Relaxed structures from a DFT study of interstitial O near the interface of SiO2 on the polar faces of 4H-SiC (model 3)

They can include metastable forms and reference structures, such as a clean host or a free molecule. Learned potentials proposed many of the starting structures, and made any amorphous part.

A periodic cell (C91H8O63Si119, charge -1, net moment 1 μB), relaxed in HSE06:
281
Lattice="11.0972 0 0 -0.4268 11.089 0 -0.2774 0.1456 26.3739" pbc="T T T"
C 4.108 4.497 0.611
C 3.264 7.486 0.589
C 8.021 0.792 0.681
C 5.018 1.529 0.708
C 10.119 3.016 0.737
C 7.122 3.768 0.684
C 5.498 9.648 0.685
C 0.028 0.057 0.754
C 1.947 2.186 0.752
C 1.144 5.223 0.751
C 9.286 5.971 0.797
C 6.302 6.713 0.765
C 0.324 8.176 0.797
C 8.502 8.984 0.82
C 2.402 10.415 0.836
Si 3.703 2.754 1.246
Si 9.762 1.268 1.286
Si 6.726 2.031 1.32
Si 0.717 3.5 1.347
Si 8.838 4.246 1.329
Si 5.836 4.986 1.312
Si 2.855 5.742 1.274
Si 5.001 7.943 1.309
Si 4.177 10.887 1.291
Si -0.115 6.458 1.376
Si 8.019 7.208 1.354
Si 2.021 8.661 1.378
Si 10.22 9.449 1.415
Si 7.166 10.185 1.377
Si 1.616 0.548 1.628
C 9.722 1.278 3.203
C 6.719 2.024 3.202
C 3.714 2.763 3.167
C 0.739 3.5 3.234
C 8.846 4.239 3.218
C 5.849 4.982 3.196
C 2.877 5.732 3.18
C 8.008 7.218 3.233
C 5.001 7.943 3.2
C 7.158 10.164 3.243
C 4.161 10.889 3.2
C -0.105 6.461 3.253
C 2.034 8.667 3.26
C 10.17 9.428 3.286
C 1.608 0.545 3.414
Si 8.432 2.511 3.842
Si 5.429 3.257 3.825
Si 2.451 4.003 3.833
Si 7.568 5.476 3.842
Si 4.576 6.217 3.836
Si 6.293 0.3 3.852
Si 3.339 1.05 3.89
Si 0.304 1.794 3.911
Si 10.557 4.737 3.865
Si 1.603 6.945 3.875
Si 9.718 7.696 3.883
Si 6.715 8.433 3.853
Si 3.736 9.171 3.865
Si 0.763 9.886 3.946
Si 8.872 10.654 3.877
C 6.297 0.296 5.739
C 8.432 2.512 5.734
C 5.438 3.256 5.718
C 2.459 4 5.731
C 7.573 5.475 5.731
C 4.583 6.216 5.727
C 6.717 8.428 5.74
C 3.328 1.046 5.769
C 0.317 1.787 5.784
C 10.566 4.739 5.752
C 1.608 6.95 5.761
C 9.715 7.693 5.766
C 3.737 9.174 5.755
C 0.759 9.899 5.811
C 8.866 10.648 5.762
Si 1.611 0.551 6.401
Si 9.709 1.285 6.387
Si 6.719 2.024 6.355
Si 3.74 2.774 6.374
Si 0.753 3.514 6.386
Si 8.858 4.243 6.361
Si 5.862 4.983 6.352
Si 2.884 5.72 6.378
Si -0.1 6.464 6.391
Si 8.004 7.199 6.37
Si 5.011 7.936 6.374
Si 2.039 8.669 6.411
Si 10.142 9.413 6.407
Si 7.152 10.15 6.371
Si 4.17 10.896 6.387
C 6.718 2.022 8.231
C 8.866 4.248 8.235
C 5.86 4.984 8.232
C 8.011 7.203 8.248
C 7.154 10.143 8.249
C 1.608 0.551 8.283
C 9.714 1.28 8.256
C 3.733 2.772 8.251
C 0.758 3.514 8.266
C 2.882 5.723 8.262
C -0.094 6.473 8.274
C 5.008 7.933 8.255
C 2.035 8.673 8.292
C 10.147 9.417 8.285
C 4.164 10.894 8.263
Si 7.151 3.755 8.847
Si 10.993 0.053 8.917
Si 8.002 0.785 8.865
Si 5.006 1.539 8.884
Si 2.035 2.28 8.914
Si 10.143 3.008 8.877
Si 4.152 4.49 8.895
Si 1.179 5.239 8.911
Si 9.295 5.976 8.886
Si 6.304 6.71 8.87
Si 3.305 7.437 8.923
Si 0.328 8.195 8.941
Si 8.444 8.921 8.911
Si 5.444 9.657 8.884
Si 2.459 10.401 8.914
C 7.997 0.776 10.731
C 10.141 3 10.748
C 7.153 3.762 10.706
C 6.31 6.715 10.738
C 5.001 1.541 10.765
C 2.039 2.286 10.804
C 4.143 4.493 10.781
C 1.174 5.243 10.801
C 9.311 5.979 10.764
C 3.295 7.434 10.825
C 8.458 8.916 10.803
C 5.443 9.651 10.761
C 2.46 10.405 10.802
C -0.53 11.145 10.81
C 0.336 8.209 10.852
Si 6.727 2.038 11.321
Si 8.863 4.247 11.34
Si 5.87 4.99 11.332
Si 1.61 0.559 11.42
Si 9.684 1.28 11.387
Si 0.737 3.516 11.399
Si 8.016 7.173 11.419
Si 5.023 7.918 11.387
Si 7.157 10.141 11.376
Si 4.177 10.895 11.39
Si 3.75 2.783 11.468
Si 2.87 5.701 11.476
Si -0.093 6.476 11.453
Si 2.05 8.696 11.487
Si 10.148 9.437 11.497
C 6.751 2.026 13.142
C 5.848 5.001 13.137
C 8.884 4.237 13.169
C 7.143 10.118 13.244
C 1.621 0.582 13.3
C 9.667 1.257 13.284
C 0.707 3.522 13.274
C 8.025 7.133 13.301
C 5.022 7.89 13.254
C 4.198 10.89 13.268
C 3.779 2.784 13.405
C 2.853 5.683 13.43
C -0.072 6.488 13.359
C 2.083 8.721 13.424
C 10.163 9.453 13.456
Si 6.331 0.343 13.78
Si 0.266 1.789 13.804
Si 8.412 2.553 13.775
Si 6.745 8.355 13.804
Si 3.368 1.034 13.896
Si 5.639 3.318 13.941
Si 10.509 4.763 13.881
Si 7.53 5.297 13.932
Si 4.622 6.148 13.854
Si 2.388 3.911 14.012
Si 1.632 6.993 14.024
Si 9.698 7.677 13.98
Si 3.862 9.167 13.955
Si 0.81 9.993 14.047
Si 8.789 10.647 13.966
C 7.047 3.86 15.267
O 6.419 0.478 15.402
O 0.102 1.855 15.415
O 8.076 2.893 15.371
O 6.711 8.246 15.432
O 3.414 0.848 15.523
O 10.305 4.877 15.517
O 4.815 5.952 15.476
H 9.666 7.641 15.462
O 4.231 9.133 15.589
O 8.471 10.691 15.6
O 2.052 3.627 15.65
O 1.707 7.178 15.672
O 1.014 10.245 15.695
H 6.746 4.157 16.261
Si 7.125 11.08 16.438
Si 1.009 2.645 16.483
Si 5.569 8.735 16.463
Si 2.391 0.174 16.57
Si 10.527 4.875 17.103
Si 4.685 6.067 17.066
Si 1.829 6.766 17.227
O 1.694 1.448 17.314
O 6.341 9.908 17.27
O 7.925 1.119 17.507
O 0.005 3.414 17.492
O 3.157 5.916 17.501
O 5.225 7.535 17.492
O 0.592 5.854 17.578
O 5.455 4.879 17.826
O 2.703 10.545 17.808
O 9.328 5.476 18.026
O 1.792 7.882 18.401
Si 7.584 1.648 18.957
O 7 3.154 18.973
Si 5.708 4.093 19.206
Si 9.619 6.263 19.436
O 10.497 7.645 19.445
Si 2.566 10.534 19.416
O 6.509 0.681 19.705
O 4.454 3.173 19.656
Si 0.897 8.226 19.715
O 8.966 1.62 19.803
O 1.145 9.836 19.844
O 3.815 9.617 19.919
O 8.166 6.685 19.986
O 3.053 0.936 20.069
O 6.001 5.195 20.351
O 10.384 5.175 20.381
O 5.862 7.856 20.505
Si 3.832 2.172 20.773
Si 6.771 6.549 20.772
Si 4.766 8.928 21.027
O 1.36 7.63 21.163
Si 6.261 0.594 21.309
Si 9.027 1.687 21.404
O 5.004 1.528 21.69
O 5.571 10.148 21.746
O 2.909 3.042 21.769
Si 10.338 4.485 21.835
O 9.402 3.177 21.853
O 10.101 0.655 22.016
O 7.581 1.228 21.999
O 3.81 8.121 22.04
O 2.773 5.696 22.096
Si 2.462 7.277 22.294
O 0.683 4.134 22.444
O 7.12 6.394 22.351
Si 2.282 4.251 22.629
O 9.635 5.536 22.818
O 8.755 9.631 23.278
Si 8.239 5.997 23.433
Si 9.493 11.061 23.46
O 2.022 7.599 23.858
O -0.134 11.047 24.126
O 2.692 4.193 24.211
O 8.653 7.277 24.307
Si 8.059 8.742 24.435
O 9.011 0.82 24.48
O 7.718 4.93 24.497
O 6.454 8.637 24.534
O 5.254 4.106 24.625
O 7.147 2.438 24.677
O 3.964 9.104 24.694
O 5.942 11.114 24.686
O 4.07 6.396 24.765
Si 3.901 4.816 25.119
Si 3.168 7.727 25.055
Si 7.579 0.997 25.207
Si 6.738 3.878 25.208
Si 5.38 9.68 25.208
Si 0.814 0.403 25.578
O 1.355 1.973 25.725
O 8.541 9.419 25.809
O 1.736 10.562 25.802
H 4.748 1.657 25.984
H 9.877 3.184 26.014
H 0.813 5.361 26.028
H 6.043 6.859 26.045
H 9.04 6.134 26.082
H 0.044 8.333 26.074

A periodic cell (C91H8O63Si119, charge -2), relaxed in HSE06:
281
Lattice="11.0972 0 0 -0.4268 11.089 0 -0.2774 0.1456 26.3739" pbc="T T T"
C 4.113 4.497 0.605
C 3.261 7.486 0.591
C 8.018 0.791 0.692
C 5.019 1.529 0.706
C 1.946 2.183 0.749
C 10.119 3.013 0.736
C 7.128 3.771 0.686
C 1.144 5.221 0.747
C 5.496 9.648 0.69
C 0.027 0.055 0.756
C 9.287 5.969 0.799
C 6.302 6.713 0.763
C 0.322 8.174 0.794
C 8.498 8.986 0.824
C 2.401 10.414 0.836
Si 3.703 2.754 1.242
Si 9.761 1.266 1.289
Si 6.726 2.033 1.322
Si 0.717 3.498 1.346
Si 8.841 4.245 1.334
Si 5.839 4.985 1.311
Si 2.856 5.74 1.27
Si 4.999 7.941 1.309
Si 4.176 10.888 1.293
Si -0.114 6.456 1.375
Si 8.019 7.207 1.353
Si 2.019 8.66 1.379
Si 10.218 9.447 1.416
Si 7.162 10.184 1.385
Si 1.616 0.546 1.628
C 9.721 1.275 3.202
C 6.718 2.023 3.202
C 3.713 2.761 3.161
C 0.739 3.497 3.23
C 8.846 4.235 3.218
C 5.85 4.98 3.193
C 2.877 5.729 3.175
C 8.008 7.215 3.231
C 5 7.939 3.198
C 7.156 10.162 3.246
C 4.16 10.888 3.197
C -0.105 6.457 3.25
C 2.032 8.664 3.258
C 10.169 9.424 3.284
C 1.606 0.542 3.411
Si 8.431 2.508 3.844
Si 5.427 3.255 3.825
Si 2.45 3.999 3.833
Si 7.568 5.473 3.843
Si 4.575 6.213 3.836
Si 6.292 0.298 3.855
Si 3.337 1.048 3.888
Si 0.303 1.792 3.912
Si 10.557 4.734 3.867
Si 1.602 6.941 3.874
Si 9.718 7.693 3.883
Si 6.715 8.429 3.856
Si 3.735 9.168 3.865
Si 0.76 9.884 3.948
Si 8.872 10.651 3.879
C 6.296 0.292 5.736
C 8.431 2.507 5.731
C 5.436 3.252 5.713
C 2.456 3.995 5.726
C 10.566 4.734 5.75
C 7.572 5.47 5.728
C 4.581 6.211 5.722
C 6.717 8.422 5.738
C 3.735 9.171 5.748
C 3.326 1.042 5.761
C 0.315 1.783 5.78
C 1.604 6.945 5.756
C 9.715 7.688 5.761
C 0.757 9.896 5.808
C 8.865 10.643 5.758
Si 1.609 0.549 6.402
Si 9.708 1.281 6.389
Si 6.718 2.02 6.356
Si 3.737 2.769 6.372
Si 0.752 3.509 6.391
Si 8.857 4.238 6.364
Si 5.861 4.978 6.356
Si 2.881 5.716 6.377
Si -0.103 6.457 6.395
Si 8.005 7.193 6.373
Si 5.009 7.932 6.372
Si 2.037 8.664 6.41
Si 10.139 9.407 6.411
Si 7.153 10.145 6.373
Si 4.168 10.892 6.386
C 9.714 1.274 8.25
C 6.717 2.016 8.223
C 3.731 2.764 8.24
C 8.866 4.239 8.231
C 5.861 4.976 8.229
C 8.015 7.191 8.243
C 5.005 7.928 8.243
C 7.156 10.135 8.244
C 1.607 0.547 8.276
C 0.757 3.506 8.265
C 2.878 5.718 8.252
C -0.098 6.463 8.273
C 2.033 8.666 8.282
C 10.144 9.407 8.281
C 4.161 10.889 8.252
Si 8.002 0.78 8.868
Si 5.006 1.534 8.883
Si 2.037 2.275 8.918
Si 10.139 3 8.887
Si 7.158 3.743 8.853
Si 4.146 4.481 8.885
Si 1.177 5.23 8.915
Si 9.293 5.959 8.901
Si 6.306 6.708 8.862
Si 3.304 7.431 8.92
Si 0.328 8.184 8.943
Si 8.443 8.908 8.916
Si 5.443 9.652 8.879
Si 2.456 10.393 8.911
Si 10.566 11.133 8.915
C 7.998 0.771 10.721
C 10.142 2.987 10.75
C 7.161 3.748 10.706
C 6.314 6.716 10.717
C 5.44 9.647 10.742
C 4.999 1.535 10.753
C 2.041 2.28 10.808
C 4.133 4.483 10.757
C 1.174 5.232 10.797
C 9.307 5.951 10.781
C 3.297 7.425 10.813
C 0.34 8.19 10.842
C 8.457 8.897 10.805
C 2.456 10.393 10.786
C -0.529 11.131 10.787
Si 6.728 2.023 11.337
Si 5.864 4.987 11.286
Si 1.604 0.544 11.417
Si 9.684 1.268 11.412
Si 0.731 3.507 11.41
Si 8.868 4.21 11.398
Si 8.019 7.153 11.431
Si 5.024 7.92 11.377
Si 7.154 10.14 11.374
Si 4.17 10.887 11.381
Si 3.756 2.776 11.471
Si 2.868 5.696 11.471
Si -0.094 6.462 11.462
Si 2.051 8.686 11.489
Si 10.157 9.426 11.491
C 6.695 2.008 13.139
C 5.829 5.012 13.069
C 9.65 1.264 13.245
C 8.888 4.206 13.239
C 5.029 7.897 13.229
C 7.139 10.12 13.218
C 4.175 10.879 13.239
C 1.616 0.578 13.283
C 0.706 3.517 13.278
C 8.02 7.112 13.319
C 3.778 2.791 13.418
C 2.856 5.682 13.416
C -0.069 6.478 13.36
C 2.089 8.713 13.419
C 10.175 9.436 13.417
Si 6.303 0.331 13.772
Si 0.222 1.774 13.785
Si 4.63 6.166 13.844
Si 6.752 8.37 13.811
Si 3.36 1.028 13.883
Si 5.635 3.352 13.911
Si 10.505 4.753 13.893
Si 7.487 5.275 13.904
Si 8.807 10.658 13.941
Si 2.382 3.911 14.018
Si 1.633 6.99 14.018
Si 9.703 7.681 13.974
Si 3.874 9.171 13.961
Si 0.808 9.988 14.032
Si 8.239 2.556 14.076
C 6.927 3.973 15.127
O 6.318 0.426 15.377
O 0.157 1.83 15.401
O 6.721 8.227 15.416
O 3.402 0.856 15.508
O 8.354 1.784 15.491
O 10.295 4.887 15.537
O 4.769 6.054 15.463
H 9.692 7.657 15.454
O 8.529 10.499 15.547
O 4.271 9.166 15.572
O 2.056 3.647 15.658
O 1.696 7.167 15.665
O 1.024 10.234 15.682
H 7.126 3.797 16.171
Si 7.744 0.331 16.253
Si 1.024 2.633 16.476
Si 5.677 8.904 16.458
Si 2.393 0.168 16.558
Si 10.57 4.874 17.116
Si 4.754 6.206 17.055
Si 1.857 6.789 17.225
O 6.469 10.087 17.157
O 1.713 1.445 17.319
O 0.016 3.399 17.486
O 3.231 6.045 17.537
O 5.306 7.666 17.481
O 0.669 5.813 17.597
O 8.106 1.02 17.693
O 5.497 4.992 17.82
O 2.702 10.539 17.802
O 9.378 5.49 18.041
O 1.749 7.929 18.377
O 6.976 3.168 18.897
Si 7.615 1.68 19.003
Si 5.718 4.138 19.155
Si 2.583 10.548 19.406
Si 9.628 6.261 19.459
O 10.505 7.64 19.488
O 4.461 3.217 19.63
Si 0.899 8.25 19.715
O 6.527 0.745 19.782
O 8.942 1.808 19.935
O 3.828 9.63 19.925
O 1.163 9.857 19.868
O 8.175 6.69 20.001
O 3.085 0.955 20.051
O 10.357 5.148 20.414
O 6.018 5.197 20.354
O 5.88 7.875 20.554
Si 3.847 2.209 20.742
Si 6.778 6.551 20.78
Si 4.777 8.959 21.041
O 1.379 7.639 21.159
Si 6.251 0.642 21.364
Si 8.99 1.77 21.519
O 4.987 1.582 21.716
O 2.896 3.072 21.728
O 5.553 10.187 21.783
Si 10.343 4.521 21.894
O 10.078 0.702 22.059
O 7.556 1.262 22.106
O 9.387 3.233 22.052
O 2.801 5.72 22.105
O 3.815 8.156 22.06
Si 2.475 7.298 22.291
O 7.136 6.381 22.363
O 0.699 4.172 22.475
Si 2.302 4.27 22.617
O 9.69 5.636 22.846
O 8.74 9.638 23.286
Si 8.261 6.011 23.444
Si 9.483 11.067 23.476
O 2.019 7.607 23.859
O -0.14 11.03 24.134
O 2.728 4.188 24.198
O 8.618 7.285 24.352
Si 8.037 8.755 24.442
O 9.015 0.816 24.518
O 7.78 4.904 24.493
O 6.433 8.647 24.531
O 5.29 4.153 24.622
O 7.137 2.434 24.696
O 3.946 9.121 24.708
O 5.931 11.122 24.7
O 4.072 6.412 24.77
Si 3.918 4.829 25.111
Si 3.16 7.736 25.055
Si 7.574 0.996 25.221
Si 6.764 3.889 25.209
Si 5.367 9.688 25.213
Si 0.81 0.399 25.58
O 1.352 1.969 25.723
O 8.518 9.438 25.814
O 1.734 10.561 25.803
H 4.752 1.657 25.982
H 9.874 3.181 26.013
H 0.813 5.358 26.024
H 6.042 6.861 26.043
H 9.04 6.129 26.085
H 0.043 8.331 26.072
